| Formula | Space group | Case | Functional | Remark | Result |
|---|---|---|---|---|---|
| adsorbed AlH$_3$(N(CH$_3$)$_3$) on IrAl(110) with mixed Al/Ir termination and a precoverage of 2.9 PF$_3$ per nm² | - | 1.02 nm² surface supercell | rev-vdW-DF2 | a bond is so stretched that an adsorbate may be little more than its pieces; it may split as it lands | net QTAIM charge on the adsorbate 0.94 e; ΔΦ (after minus before adsorption) -1.64 eV; maximum harmonic vibrational wavenumber of the adsorbate 3094 cm⁻¹ |
| Ga$_2$O$_3$ in the amorphous phase | - | O atom (bonded to 3 Ga; 2.66 Å from the defect) (the lower in coupling of 2 such) at an O vacancy holding one H (charge -1; as H on metal; the missing O was bonded to 3 Ga; nearest metals Ga at 1.5 Å, Ga at 1.8 Å, Ga at 2.2 Å, Ga at 3.3 Å and Ga at 3.4 Å) | LAK on r2SCAN geometries | such values missed their lab check; a learned potential made the glass; metals trap two of the electrons | electric quadrupole coupling constant C_Q of the O-17 nucleus 5.75 MHz |
| monoclinic zirconium(IV) oxide | P2$_1$/c, #14 | Rh incorporated on the Zr sublattice (RhZr), charge -2, spin 1/2, about C1 symmetry, nucleus: O with 3 Zr at 2.11 to 2.23 Å and 1 Rh at 2.19 Å, 2.19 Å from the atom with the most spin | r2SCAN on HSE06 geometries | this charge is never the stable one; in a test radical the isotropic part was over 25% off the all-electron value | isotropic part of the ¹⁷O hyperfine tensor -21.8 MHz; axial component of the ¹⁷O hyperfine tensor, (A∥ − A$_{iso}$)/2 -2.13 MHz |
| gallium mononitride (GaN) | - | S incorporated on the N sublattice complexed with Sn incorporated on the Ga sublattice (SN–SnGa), spin magnetic moments of 0 and 1 μB in charge states +2 and +1, respectively, metastable in charge state +2 | DFT-r2SCAN | the pair isn't bound at some charges | mass-weighted displacement ΔQ between charge states +2 and +1 3.07 amu^½ Å; largest atomic displacement between the +2 and +1 charge states 0.24 Å |
| Ti at the Ir/TaN coincidence phase boundary, (111) plane of Ir against the Ta-terminated (0001) plane of WC-type TaN | - | one solute per 1.02 nm² of interface, lattice-matched at 16:13 surface cells with a 13.9° twist, mismatch strain of 2.7% and 2.7% taken up by TaN | DFT-r2SCAN | not checked against measurements; an idealized interface, with no sites tried inside the TaN | minimum segregation energy over all sites, relative to a substitutional site in bulk Ir (negative if bound) 0.13 eV |
| C | Fd-3m | Mg on C's site next to N on C's site, charge 0, spin 1/2, about Cs symmetry, nucleus: C with 4 C at 1.49 to 1.56 Å and 1 Mg at 2.53 Å, 1.49 Å from the atom with the most spin, mean of 2 alike | r2SCAN on HSE06 geometries | - | spin-up minus spin-down electron count in the atom's Voronoi cell 0.004 electrons |
| IGZO (ZnInGaO$_4$) | R3m, #160 | Ca incorporated on the Zn sublattice (CaZn), ordered structure, neutral defects, concentration 1 × 10²⁰ cm⁻³, directionally averaged | HSE06 (partly with r2SCAN force constants) + T-matrix and Boltzmann transport | the same calculation in r2SCAN missed its lab check; the real, disordered material conducts heat much less well; probably a little high, from the phonon mesh | defect contribution to the thermal resistivity at 300 K 4.3 m K/kW |
| gas-phase ligand exchange Rh(EtCp)(chd) + AlCl3 → Rh(chd)Cl + Al(EtCp)Cl2 | - | chd: 1,3-cyclohexadiene | transition-state theory with Eckart tunneling on PBE0-D3(BJ)//ωB97X-D3(BJ) | not checked against measurements; in ωB97M-V at 300 °C it's limited by the products' separation, so only an upper bound; overstated, as the saddle lies below the reactants | log10(k$_∞$/cm³ molecule⁻¹ s⁻¹) at 100 °C -26.1; log10(k$_∞$/cm³ molecule⁻¹ s⁻¹) at 200 °C -22.3; log10(k$_∞$/cm³ molecule⁻¹ s⁻¹) at 300 °C -19.8; log10(k$_∞$/cm³ molecule⁻¹ s⁻¹) at 400 °C -18.1 |
| cleavage of the silicon–chlorine bond by aqueous F⁻ on a halogen-etched silicon surface modeled as a SiH(SiH$_3$)$_2$–Cl cluster | - | 3 additional explicit water molecules, 1 M etchant, associative mechanism | LC-ωPBE-D3(BJ)/SMD//B3LYP-D4 | this method missed its lab check; no saddle was found, so a constrained structure stands in for it | ΔG of TS2 vs. separated reactants (Si–Cl cleavage, 25 °C) -17.6 kJ/mol |
| GaEt3 adsorbed on bare monoclinic HfO2(001) | - | associative (non-dissociative) adsorption at 0.95 nm⁻² | r2SCAN+rVV10 | the surface is metastable, as it has a lower form | net atoms-in-molecules (Bader) charge on the adsorbate 0.03 e; change in vacuum level on adsorption -0.43 eV |
| α-cristobalite SiO2(101) with 4.9 single silanols per nm², after adding 2.5 HCl per nm² | - | one impact of a neutral 50 eV Ar atom, incident along the normal, aimed at a point 0.1 Å from the highest Si atom, on a line that passes 1.16 Å from H 0.5 Å above the top and 0.81 Å from O 0.1 Å below the top, slab at 0 K, depths below the host's highest atom, negative above it | r2SCAN molecular dynamics | one trajectory, not a mean | kinetic energy of the substrate at t = 22.9 fs 11.96 eV; kinetic energy of the substrate at t = 28.7 fs 21.50 eV; kinetic energy of the substrate at t = 75.3 fs 15.18 eV; kinetic energy of the substrate at t = 126.3 fs 13.78 eV; kinetic energy of the substrate at t = 180.5 fs 13.04 eV; kinetic energy of the substrate at t = 254.9 fs 8.06 eV |
| tantalum aluminum carbide Ta$_2$AlC | P6$_3$/mmc, #194 | Si incorporated on the Ta sublattice (SiTa) | optB86b-vdW on r2SCAN geometries | not checked against measurements | solution energy of Si relative to bulk Si and bulk Ta 3.63 eV |
| amorphous 1:3:2 indium-gallium-zinc oxide | - | O atom (bonded to 1 In, 2 Ga and 1 Zn; to 1 In, 1 Ga and 1 Zn without the defect; 2.65 Å from the defect) at interstitial H (charge -1; as H on metal; nearest metals Zn at 1.7 Å, Zn at 1.7 Å, Ga at 2.6 Å, Ga at 3.0 Å and Zn at 3.6 Å) | LAK on r2SCAN geometries | such values missed their lab check; a learned potential made the glass; usually not the lowest form at this charge | electric quadrupole coupling constant C_Q of the O-17 nucleus 2.22 MHz |
| gas-phase formation of AlClF$_2$ and SiF(CH$_3$)$_3$ from AlF$_3$ and SiCl(CH$_3$)$_3$ via ligand exchange | - | - | transition-state theory with Eckart tunneling on ωB97M-V//ωB97X-D3(BJ) | not checked against measurements; overstated, as the saddle lies below the reactants | log10(k$_∞$/cm³ molecule⁻¹ s⁻¹) at 100 °C -11.2; log10(k$_∞$/cm³ molecule⁻¹ s⁻¹) at 200 °C -11.9; log10(k$_∞$/cm³ molecule⁻¹ s⁻¹) at 300 °C -12.3; log10(k$_∞$/cm³ molecule⁻¹ s⁻¹) at 400 °C -12.6 |
| GaSb (F-43m) with Te on 1.56% of the Sb sites (2.7×10²⁰ cm⁻³) | - | periodic array of neutral dopants, at the undoped r2SCAN+rVV10 lattice, no spin-orbit coupling | LAK on r2SCAN geometries | the same calculation in HSE06 missed its lab check | calculated change in E$_g$ with doping (host-like valence edge to host-like conduction edge) -0.046 eV |
| Rh | Fm-3m | solute W on the (111) surface, unreconstructed, with the B step (close-packed, with a triangular microfacet), on the vicinal (332) surface with terraces 12.3 Å wide, one W per 8.0 Å of step, with W in place of a step-edge Rh atom | DFT-PBEsol | - | magnetic moment on the W atom 0.0 μ_B |
| Ru/o-Hf$_{0.5}$Zr$_{0.5}$O$_2$/Ru stack in short circuit ((111)-oriented Pca2_1 film, (0001)-oriented metal) | - | 6 cation planes thick, ordered alloy, hcp Ru strained to fit the film, abrupt single-domain model, polarization counted from cubic fluorite, with Pt in place of the metal of the electrode's first plane at its top interface | LDA on r2SCAN+rVV10 geometries | not checked against measurements | difference in electron barrier height averaged over both contacts (upward minus downward polarisation) -0.21 eV; energy difference between the two polarisation directions (upward minus downward) -0.47 J/m^2 |
| gaseous MnCp(CO)(PH3)⁻ | - | anion of: carbonyl(cyclopentadienyl)(phosphine)manganese | ωB97M-V//ωB97X-D3(BJ) | - | ground-state multiplicity 2 |
| amorphous In-Ga-Zn oxide (In:Ga:Zn = 3:1:2) | - | O atom (bonded to 2 In and 2 Zn; 3.90 Å from the defect) at interstitial H (charge +1; as a hydroxyl; nearest metals Ga at 2.3 Å, In at 2.7 Å, In at 2.7 Å, In at 2.9 Å and In at 2.9 Å) | LAK on r2SCAN geometries | such values missed their lab check; a learned potential made the glass; includes a lasting rearrangement of the glass | electric quadrupole coupling constant C_Q of the O-17 nucleus 1.95 MHz |
| 2H-tungsten(IV) selenide | - | Cl incorporated on the Se sublattice complexed with P incorporated on the Se sublattice (ClSe–PSe), 2H polytype, at the measured lattice, charge 0, C3v symmetry, atom: the defect's Cl, with 3 W as neighbours | DFT-r2SCAN | - | Einstein frequency along the stiffest axis (all other atoms fixed) 282 cm⁻¹; second-highest vibrational wavenumber from the single-atom partial Hessian (all other atoms frozen) 267 cm⁻¹; lowest principal Einstein frequency of the atom with the rest of the lattice held fixed 264 cm⁻¹ |
| gaseous SbCl3(NHMe2)⁻ | - | doublet, anion of: trichloro(dimethylamine)antimony | ωB97X-D3(BJ) | - | Hirshfeld charge q(Sb) 0.27 e; Hirshfeld q$_{min}$(Cl) -0.49 e; max. Hirshfeld charge on one Cl atom -0.40 e; Hirshfeld partial charge on the dimethylamine ligand 0.03 e; Hirshfeld spin density on Sb 0.80; lowest Hirshfeld spin population on a single Cl atom 0.05 |
| gaseous Al(EtCp)Me2 | - | name: (ethylcyclopentadienyl)dimethylaluminium | binary-encounter-Bethe (BEB) theory on G0W0 levels//ωB97X-D3(BJ) | not checked against measurements | total electron impact ionisation cross-section at 10 eV 0.544 Å²; total electron impact ionisation cross-section at 12 eV 1.70 Å²; total electron impact ionisation cross-section at 15 eV 4.75 Å²; total electron impact ionisation cross-section at 20 eV 11.1 Å²; total electron impact ionisation cross-section at 30 eV 19.9 Å²; total electron impact ionisation cross-section at 50 eV 26.7 Å² |
| a free-standing (111) film of 6 cation layers cut from monoclinic (P21/c) ZrO2 | - | bare, doped with 1 Sr for Zr and 1 O vacancy per 49 Å² cell, dopants in the middle layers | one-shot HSE06 on r2SCAN+rVV10 orbitals and geometries | not checked against measurements | dopant solution energy (rocksalt SrO consumed, monoclinic ZrO$_2$ formed) 1.308 eV per Sr |
| 4H-carborundum | P6$_3$mc, #186 | B incorporated on the Si sublattice complexed with Mg incorporated on the Si sublattice (BSi–MgSi), kk configuration on Si sites, total magnetic moment 1 μ_B for q = -2 and 0 μ_B for q = -3, metastable configuration for q = -3 | DD-r2SCAN | the pair isn't bound at some charges | (−3/−2) defect level above the top of the valence band 2.30 eV; (−3/−2) defect level below the bottom of the conduction band 1.20 eV |